Calculated properties

With r²SCAN, we obtain for the 6 Ga atoms in amorphous 10:1:1 indium-gallium-zinc oxide (quenched structure 7, no defects) (remark: not checked against measurements; a learned potential made the glass) an average initial-state chemical shift in Ga 1s binding energy for the 4 sites that are 4-fold coordinated by oxygen, referenced to the mean over all gallium sites of 0.09 eV.